Simulation summary

## rhombohedral ordered Sr0.5Ca0.5Te (10-14) (space group R-3m), top layer SrCaTe2, then SrCaTe2
r²SCAN+rVV10 results
outer atoms move out from slab middle (Te): 0.07 Å
outer atoms move out from slab middle (Ca): -0.15 Å
outer atoms move out from slab middle (Sr): -0.05 Å